Simulation summary

Formula & Case & Method & Remark & Result \\
\hline
Zn(C$_2$H$_5$)$_2$/Rh(111) with 1.9 acac nm⁻² preadsorbed & 1.57 nm² cell, acac: acetylacetonate & r²SCAN+rVV10//rev-vdW-DF2 & the same calculation in rev-vdW-DF2 missed its lab check on clean surfaces; an adsorbed state may be short-lived; only a state on top of the layer, and a chemisorbed one may have been missed; it may split as it lands; the slab's lower magnetic state isn't used & ΔE$_{ads}$ (negative for stable adsorption) -0.53 eV \\
Cu(P(CH3)3)(acac) adsorbed on Al-terminated θ-CuAl2(001) precovered with 5.5 CH3 per nm² & 1.83 nm² cell, acac: acetylacetonate & RPBE//rev-vdW-DF2 & the same calculation in rev-vdW-DF2 missed its lab check on clean surfaces; the surface itself rearranges; the layer rearranges into a higher form than its reference, and a lower one may exist; it may split as it lands & ΔE$_{ads}$ (negative for stable adsorption) 0.39 eV \\
Pt(111) with adsorbed HI & - & optB88-vdW//rev-vdW-DF2 & the same calculation in rev-vdW-DF2 missed its lab check; some starts fell apart, so it may be short-lived & ΔE$_{ads}$ (negative for stable adsorption) -0.72 eV \\
O$_3$ on O-precovered Ir(211) (9.1 O/nm²) & A = 1.09 nm² & rev-vdW-DF2 & this method missed its lab check on clean surfaces; the layer rearranges into a higher form than its reference, and a lower one may exist; an adsorbed state may be short-lived; it may split as it lands; the layer has a lower arrangement that the search missed; the search may have missed a lower arrangement of the layer & ΔE$_{ads}$ (negative for stable adsorption) -1.17 eV \\
C2H5OH adsorbed on clean ZrN(100) & molecularly adsorbed at 0.73 per nm² & rev-vdW-DF2 & the same calculation in r2SCAN+rVV10 missed its lab check & binding energy to the surface (negative if bound) -0.89 eV \\
PtF$_6$ adsorbed on Si-terminated PtSi(011) (axes b < a < c) with 5.7 Cl per nm² adsorbed beforehand & A = 1.58 nm² & rev-vdW-DF2 & this method missed its lab check on clean surfaces; the surface itself rearranges; the layer rearranges into a higher form than its reference, and a lower one may exist; an adsorbed state may be short-lived & ΔE$_{ads}$ (negative for stable adsorption) -4.23 eV \\
tmeda adsorbed on Si-terminated NiSi2(111) precovered with 5.2 Cl per nm² & 1.15 nm² cell, tmeda: tetramethylethylenediamine & optB88-vdW//rev-vdW-DF2 & the same calculation in rev-vdW-DF2 missed its lab check on clean surfaces & ΔE$_{ads}$ (negative for stable adsorption) -1.61 eV; adsorption energy penalty vs. the clean surface (positive = weaker binding) -0.02 eV \\
SiH3(NMe2) adsorbed on bare InAs(110) & coverage 0.64 per nm², intact & r²SCAN+rVV10 & this method missed its lab check & binding energy to the surface (negative if bound) -1.00 eV \\
Co(acac)3 adsorbed on Si-terminated CoSi2(111) precovered with 6.1 H per nm² & 1.49 nm² cell, acac: acetylacetonate & optB88-vdW//rev-vdW-DF2 & the same calculation in rev-vdW-DF2 missed its lab check on clean surfaces & ΔE$_{ads}$ (negative for stable adsorption) -0.90 eV; adsorption energy penalty vs. the clean surface (positive = weaker binding) 0.18 eV \\
Al(CH3CH(CH2)CH3)2(iPr-amd) adsorbed on Al-terminated NiAl(100) & iPr-amd: N,N'-diisopropylacetamidinate & rev-vdW-DF2 & this method missed its lab check & ΔE$_{ads}$ (negative for stable adsorption) -2.06 eV; energy of formation from Al(s), CH$_4$(g), NH$_3$(g) and H$_2$(g) 8.44 eV \\
HNMe2 adsorbed on Si(100)-(2×1), with one Br on each dimer atom & molecularly adsorbed at 0.85 per nm² & r²SCAN+rVV10 & not checked against measurements & binding energy to the surface (negative if bound) -0.32 eV \\
Mo((CH3)3CN)2(N(CH3)2)2 adsorbed on Si-terminated tetragonal MoSi2(112) precovered with 19.4 Mo per nm² & A = 1.65 nm² & optB88-vdW//rev-vdW-DF2 & the same calculation in rev-vdW-DF2 missed its lab check on clean surfaces; an adsorbed state may be short-lived & ΔE$_{ads}$ (negative for stable adsorption) -6.05 eV; adsorption energy penalty vs. the clean surface (positive = weaker binding) -2.80 eV \\
Al(CH3)3 adsorbed on Al-terminated Al3Ti(110) precovered with 6.4 I per nm² & 1.4 nm² cell & rev-vdW-DF2 & this method missed its lab check on clean surfaces; the layer has a lower arrangement that the search missed & ΔE$_{ads}$ (negative for stable adsorption) -0.51 eV \\
acetylacetone (enol) adsorbed on AlN(10-10), with one F on each top Al and one H on each top N & molecularly adsorbed at 1.08 per nm² & RPBE-D3//r²SCAN+rVV10 & not checked against measurements & binding energy to the surface (negative if bound) -0.65 eV \\
ZrCp(NMe2)3 adsorbed on amorphous HfO2 with 6.7 F per nm² & molecularly adsorbed at 0.84 per nm² & RPBE-D3//r²SCAN+rVV10 & not checked against measurements; one small patch, and a learned potential made the glass; the surface is metastable, as it has a lower form & binding energy to the surface (negative if bound) -1.88 eV \\
pyridine adsorbed on hydroxylated α-Al2O3(0001), with 5.1 terminal OH and 5.1 bridging OH per nm² & molecularly adsorbed at 0.73 per nm² & r²SCAN+rVV10 & not checked against measurements; a bond of the surface opens & binding energy to the surface (negative if bound) -1.43 eV \\
Co(Me-amd)2 adsorbed on Co/Si-terminated CoSi(100) precovered with 3.8 I per nm² & 1.56 nm² cell, Me-amd: N,N'-dimethylacetamidinate & rev-vdW-DF2 & this method missed its lab check on clean surfaces; the search may have missed a lower arrangement of the layer & ΔE$_{ads}$ (negative for stable adsorption) -4.78 eV; adsorption energy penalty vs. the clean surface (positive = weaker binding) 0.07 eV \\
AlH2(iPr-amd) adsorbed on Al/Cu-terminated η2-CuAl(001) (axes b < c < a) & iPr-amd: N,N'-diisopropylacetamidinate & optB88-vdW//rev-vdW-DF2 & the same calculation in rev-vdW-DF2 missed its lab check & ΔE$_{ads}$ (negative for stable adsorption) -2.23 eV; energy of formation from Al(s), CH$_4$(g), NH$_3$(g) and H$_2$(g) 3.71 eV \\
SiH$_4$* on Si-terminated Mo$_3$Si(110) precovered by CO* at 3.0 nm⁻² & A = 1.35 nm² & optB88-vdW//rev-vdW-DF2 & the same calculation in rev-vdW-DF2 missed its lab check on clean surfaces & ΔE$_{ads}$ (negative for stable adsorption) -1.25 eV; adsorption energy penalty vs. the clean surface (positive = weaker binding) 0.01 eV \\
MoCl$_5$ on hydroxylated bixbyite Y$_2$O$_3$(111) with 3.1 bridging OH per nm² & molecularly adsorbed at 0.52 per nm² & rev-vdW-DF2//r²SCAN+rVV10 & not checked against measurements; at best metastable, as a reacted form is lower in r2SCAN+rVV10; a bond of the surface opens & binding energy to the surface (negative if bound) -3.49 eV \\
pyridine adsorbed on GaN(0001), with three Cl for every four top Ga atoms & molecularly adsorbed at 0.95 per nm² & RPBE-D3//r²SCAN+rVV10 & not checked against measurements; the slab has an unscreened polarization field & binding energy to the surface (negative if bound) -0.38 eV \\
SiH3(NiPr2) adsorbed on fluorinated bixbyite In2O3(111), with 3.4 bridging F per nm² & coverage 0.56 per nm², intact & rev-vdW-DF2//r²SCAN+rVV10 & not checked against measurements; at best metastable, as a reacted form is lower in r2SCAN+rVV10; a bond of the surface opens & binding energy to the surface (negative if bound) -0.79 eV \\
EtOH adsorbed on amorphous Ta2O5 with 4.7 OH per nm² & molecularly adsorbed at 0.79 per nm² & rev-vdW-DF2//r²SCAN+rVV10 & not checked against measurements; one small patch, and a learned potential made the glass; the surface is metastable, as it has a lower form & binding energy to the surface (negative if bound) -0.90 eV \\
MoCl4 adsorbed on Mo(321) precovered with 10.8 O per nm² & 1.11 nm² cell & RPBE//rev-vdW-DF2 & the same calculation in rev-vdW-DF2 missed its lab check on clean surfaces; the layer rearranges into a higher form than its reference, and a lower one may exist; it may split as it lands & ΔE$_{ads}$ (negative for stable adsorption) -1.30 eV \\
Ru(CO)4 adsorbed on Ru(0001) precovered with 3.9 CO per nm² & 1.02 nm² cell & RPBE//rev-vdW-DF2 & the same calculation in rev-vdW-DF2 missed its lab check on clean surfaces; a ligand is bound by another atom than usual; an adsorbed state may be short-lived & ΔE$_{ads}$ (negative for stable adsorption) -1.61 eV \\
W(NtBu)2(NMe2)2 adsorbed on fluorinated rutile TiO2(110), with 5.2 terminal F and 5.2 bridging F per nm² & molecularly adsorbed at 0.65 per nm² & HSE06-D3//r²SCAN+rVV10 & not checked against measurements; its spin isn't that in which it was relaxed; the program warned about an electronic state; the gap nearly closes, so it's sensitive to the cell and method; depends on the slab's thickness; the surface is metastable, as it has a lower form & binding energy to the surface (negative if bound) -0.90 eV \\
Zr(NMe2)4 adsorbed on hydroxylated β-Ga2O3(010), with 5.8 terminal OH and 5.8 bridging OH per nm² & molecularly adsorbed at 0.73 per nm² & rev-vdW-DF2//r²SCAN+rVV10 & not checked against measurements; at best metastable, as a reacted form is lower in r2SCAN+rVV10 & binding energy to the surface (negative if bound) -1.47 eV \\
AlCpI2 adsorbed on Al-terminated D023-ZrAl3(110) & - & r²SCAN+rVV10//rev-vdW-DF2 & the same calculation in rev-vdW-DF2 missed its lab check; some starts fell apart, so it may be short-lived & ΔE$_{ads}$ (negative for stable adsorption) -2.43 eV; energy of formation from Al(s), CH$_4$(g), HI(g) and H$_2$(g) 2.02 eV \\
Al(dmap)Cl2 adsorbed on Al-terminated Ni2Al3(10-11) & dmap: 1-dimethylamino-2-propoxide & RPBE//rev-vdW-DF2 & the same calculation in rev-vdW-DF2 missed its lab check & ΔE$_{ads}$ (negative for stable adsorption) -0.72 eV; ΔE$_{form}$ vs. solid Al and gaseous CH$_4$, H$_2$O, NH$_3$, HCl, H$_2$ 1.38 eV \\
H2 adsorbed on Ni-terminated δ-Ni2Si(100) (axes b < a < c) precovered with 5.7 SiCl per nm² & 1.05 nm² cell & optB88-vdW//rev-vdW-DF2 & the same calculation in rev-vdW-DF2 missed its lab check on clean surfaces & ΔE$_{ads}$ (negative for stable adsorption) -0.31 eV; adsorption energy penalty vs. the clean surface (positive = weaker binding) 0.20 eV \\
cyclo-CH$_2$CH$_2$CH$_2$CH$_2$CHCH adsorption structure on Ti$_5$Si$_3$(0001) with Si/Ti surface termination & - & optB88-vdW//rev-vdW-DF2 & the same calculation in rev-vdW-DF2 missed its lab check; the program warned about an electronic state & ΔE$_{ads}$ (negative for stable adsorption) -1.77 eV; formation energy ΔE$_f$ with respect to gaseous CH$_4$ and H$_2$ 3.44 eV \\
EtSH adsorbed on Ge(111), with one Cl on each top Ge atom & molecularly adsorbed at 0.80 per nm² & r²SCAN+rVV10 & not checked against measurements & binding energy to the surface (negative if bound) -0.26 eV \\